DFT results

At the r2SCAN level, an O atom (bonded to 4 In; to 3 In without the defect; 3.30 Å from the defect) at an O vacancy (charge +2; the missing O was bonded to 2 In and 1 Ga; nearest metals Ga at 2.0 Å, In at 2.5 Å, In at 3.0 Å, In at 3.2 Å and Ga at 3.4 Å) in In-Ga-O in the amorphous phase (In:Ga at. ratio 3:1) (remark: not checked against measurements; a learned potential made the glass; includes a lasting rearrangement of the glass; without the cell's charged background, about 0.2 eV higher per unit of positive charge; with the core hole its sign may differ) shows an O 1s binding energy shift in the initial-state approximation, relative to the O mean in the pristine film of -0.50 eV and an initial-state oxygen 1s core-electron binding energy minus that of the same atom without the defect of 0.06 eV. At the r2SCAN level, an O atom (bonded to 1 In and 2 Ga; 2.63 Å from the defect) at interstitial H (charge -1; as a hydroxyl; nearest metals Zn at 2.3 Å, Zn at 2.5 Å, Ga at 2.6 Å, Ga at 2.6 Å and Zn at 2.7 Å) in a-In–Ga–Zn–O with cation ratio In:Ga:Zn = 1:3:6 (remark: not checked against measurements; a learned potential made the glass; it may ionize in a larger cell; metals trap two of the electrons, and in HSE06 such forms are almost never as stable as charge +1; without the cell's charged background, about 0.2 eV higher per unit of positive charge; with the core hole its sign may differ) shows an O 1s binding energy shift in the initial-state approximation, relative to the O mean in the pristine film of -0.09 eV and an initial-state oxygen 1s core-electron binding energy minus that of the same atom without the defect of 0.02 eV.